Computed values

[rev-vdW-DF2//r2SCAN+rVV10] methylated a-SiO2 (SiOCH model) with 2.8 Si-CH3 and 1.4 OH per nm², reaction O-H* + Ru(cymene)(chd) → O-Ru(cymene)(chd·H)* (Ru(cymene)(chd) = (1,3-cyclohexadiene)(p-cymene)ruthenium) at a full inhibitor layer of acetic acid (bound by AcOH + OH* → C2H3O2* + H2O; 0.7 per nm²), 1.45 nm² periodic slab model (remark: not checked against measurements; one patch of a glass that a learned potential made; the slab may have a lower form): reaction energy to the adsorbed products, relative to the separated reactants = -0.06 eV
[r2SCAN+rVV10//rev-vdW-DF2] surface reaction cyclo[CH(SiCl)CHCHCHCH]* → (C5H5)* + SiCl* over the Co/Si-terminated (110) plane of CoSi2 (remark: not checked against measurements): ΔE of reaction with adsorbates at infinite separation = -0.48 eV
[RPBE//r2SCAN+rVV10] clean Si(001) 2×1, reaction SiH4(g) → SiH3* + H* (dissociative adsorption) at neighbouring atoms of two dimers in one row (bare Si and bare Si), 2.36 nm² simulation cell (remark: not checked against measurements; a state with two lone dangling bonds may have a lower, spin-polarized form): reaction energy with the separated reactants as the zero of energy, to the product = -1.39 eV
[rev-vdW-DF2] dissociation of adsorbed CH2N into CH2* and N* on Al-terminated Al3Ta(110) (remark: not checked against measurements): ΔE of reaction with adsorbates at infinite separation = -0.11 eV
[rev-vdW-DF2] CC(CF3)O(a) → CF3CO(a) + C(a) on the ruthenium (0001) surface (remark: not checked against measurements): ΔE of reaction with adsorbates at infinite separation = -0.09 eV
[r2SCAN+rVV10] clean TiN(100), reaction PhPO3H2 → C6H6O3P* + H* (by O-H scission, with the H going to the surface's N; PhPO3H2 = phenylphosphonic acid), 1.16 nm² periodic slab model (remark: not checked against measurements): reaction energy to the adsorbed products, relative to the separated reactants = -3.08 eV
[RPBE//rev-vdW-DF2] NiSi(111), Ni/Si-terminated: cyclo[CH(SiCl3)CHCHCHCH]* → cyclo[CH(SiCl2)CHCHCHCH]* + Cl* (remark: not checked against measurements): ΔE of reaction with adsorbates at infinite separation = -0.65 eV
[optB88-vdW//rev-vdW-DF2] *SiH2F → *SiHF + *H over Mo(111) (remark: not checked against measurements): ΔE of reaction with adsorbates at infinite separation = -0.14 eV